r2SCAN with HSE06 band edges run on bixbyite In2O3 (Ia-3), Ba on In's site, site 8a at 0 0 0 finished: ε(-/0) − E_v = 1.02 eV, E_c − ε(-/0) = 1.58 eV
r2SCAN with HSE06 band edges run on LaYZn2As2O2 (P4mm), Zr on La's site (remark: further charges may be stable) finished: ε(0/+) − E_v = 1.34 eV, E_c − ε(0/+) = 0.23 eV
r2SCAN with HSE06 band edges run on baddeleyite-type niobium oxynitride, Nb self-interstitial (remark: further charges may be stable) finished: ε(+/2+) − E_v = 1.96 eV, E_c − ε(+/2+) = 0.81 eV
r2SCAN with HSE06 band edges run on Mg3ZnO4 (No. 8), Co-on-Mg substitution, site 2a at 0.25 0 0.92 finished: ε(+/2+) − E_v = 0.47 eV
DD-RSH-CAM run on SrCaSn (No. 62), H in an interstitial position (remark: further charges may be stable) finished: ε(-/+) − E_v = 0.07 eV, E_c − ε(-/+) = 0.54 eV
DD-RSH-CAM run on AgAlSiSe4 (No. 82), Ti-on-Al substitution finished: ε(0/+) − E_v = 0.61 eV, E_c − ε(-/0) = 1.36 eV
r2SCAN run on rhombohedral lanthanum aluminate, F-on-O substitution next to a vacancy on the O sublattice finished: ε(2+/3+) − E_v = 2.62 eV, ε(+/2+) − E_v = 3.01 eV
HSE06 run on amorphous Hf2Si2O5N2, Se on O's site, mean over sites (remark: this method failed its lab check in oxides; a learned potential made the glass; the carrier often lies away from the defect) finished: ε(-/0) − E_v = 3.84 eV, E_c − ε(-/0) = 0.55 eV
HSE06 run on BaNbSbO6 (No. 163), vacancy on the Ba sublattice finished: ε(2-/-) − E_v = 1.04 eV, E_c − ε(2-/-) = 3.17 eV
r2SCAN with HSE06 band edges run on Ba2InTaO6 (Fm-3m), In vacancy finished: ε(2+/3+) − E_v = 0.56 eV, E_c − ε(2+/3+) = 5.32 eV, ε(0/+) − E_v = 1.14 eV, E_c − ε(0/+) = 4.74 eV
HSE06 run on bismuth selenide (No. 12), Se self-interstitial (remark: further charges may be stable) finished: ε(2-/0) − E_v = 0.70 eV, E_c − ε(2-/0) = 0.15 eV
HSE06 run on Ge2SiAs3 (No. 12), O-on-As substitution, site 4i at 0.34 0 0.33 finished: ε(0/+) − E_v = 0.28 eV, E_c − ε(0/+) = 0.83 eV, ε(-/0) − E_v = 0.52 eV, E_c − ε(-/0) = 0.58 eV